Calculated properties

Sn<sub>6</sub>Fe<sub>6</sub>Ti [P6/mmm]; DFT (r2SCAN); opaque-surface solar absorptance α<sub>sol</sub> 44 %; visible light transmission (VLT) through a 10 nm film 21 %; width of the energy range where the principal components of Re ε differ in sign 0.00 eV; interband ε<sub>2</sub> averaged over 800–2500 nm 42
UCuAsN [P4/nmm]; DFT (r2SCAN); color coordinate L* 77; a* 3; b* value 8; CIELAB chroma 9
PtZr<sub>2</sub>Hf [Imm2]; DFT (r2SCAN); computed E<sub>g</sub> (with SOC) 0.00 eV
AgP<sub>2</sub>F<sub>12</sub> [P-1]; hybrid DFT (HSE06); computed E<sub>g</sub> (direct) 3.00 eV
Pb<sub>2</sub>Cs<sub>3</sub>P<sub>7</sub>O<sub>21</sub> [P-1]; DFT (r2SCAN); Cs 5p electron count per atom (filled states) 6.0; Cs 5p-band center vs. VBM (occupied states) -6.04 eV; Pb 6s electron count per atom (filled states) 1.9; Pb 6s-band center vs. VBM (occupied states) -4.49 eV; Pb 6p electron count per atom (filled states) 0.8; Pb 6p-band center vs. VBM (occupied states) -3.99 eV
VMnIr2 [Pmm2]; DFT (r2SCAN); first-neighbor distance r(V–Ir) 2.60 Å; first-neighbor distance r(Mn–Ir) 2.62 Å
PaTl<sub>2</sub>NaBr<sub>8</sub> [P2/m]; r2SCAN+rVV10; m<sub>h</sub>* (5° from c) 1.1 m_0; hole effective mass at 5° from the normal to the bc plane 4.1 m_0; hole mass along the b-axis 20 m_0
TaNb2Mo [P4/mmm]; DFT (r2SCAN); Im ε<sub>inter</sub> at ħω = 3 eV 20; Im ε<sub>inter</sub> at ħω = 5 eV 22
V<sub>3</sub>BaRb<sub>2</sub>F<sub>12</sub> [C2/m]; hybrid DFT (HSE06); computed band gap E<sub>g</sub> 0.0 eV
Zn<sub>3</sub>Rh<sub>4</sub>Mn [Pmmm]; DFT (r2SCAN); color coordinate L* 77; a* 1; b* value -1; CIELAB chroma 2
PuYCsBr<sub>6</sub> [P-31c]; r2SCAN+rVV10; conduction-band effective mass parallel to the ab plane 6.7 m_0; effective electron mass in the c direction 19 m_0
RuCoMnSb [F-43m]; DFT (r2SCAN); Mn 3d PDOS at E<sub>F</sub> (states/eV/Mn atom) 0.19; Co 3d PDOS at E<sub>F</sub> (states/eV/Co atom) 0.16; Ru 4d PDOS at E<sub>F</sub> (states/eV/Ru atom) 0.60; Sb 5s PDOS at E<sub>F</sub> (states/eV/Sb atom) 0.015; Sb 5p PDOS at E<sub>F</sub> (states/eV/Sb atom) 0.15
Pd<sub>3</sub>La<sub>2</sub>P [Fmmm]; DFT (r2SCAN); enthalpy of formation -1.1 eV/atom
Zr<sub>4</sub>CS [C2/m]; DFT (r2SCAN) (remark: elastically unstable); density ρ 5.98 g/cm^3
BeSiO3 [Ibam]; DFT (r2SCAN); Si 3p electron count per atom (filled states) 0.9; Si 3p-band center vs. VBM (occupied states) -4.68 eV; O 2p electron count per atom (filled states) 5.1; O 2p-band center vs. VBM (occupied states) -2.94 eV
Al<sub>3</sub>PdY<sub>4</sub> [P4/mmm]; DFT (r2SCAN) (remark: metallic, and in good metals electrons carry most of the heat); ratio of bulk to shear moduli (K/G) 2.04; longitudinal sound velocity 4.92 km/s; transverse elastic wave velocity v<sub>t</sub> 2.68 km/s; average elastic wave velocity v<sub>m</sub> 2.99 km/s; Debye characteristic temperature 313 K; minimum lattice contribution to the thermal conductivity 0.71 W/m-K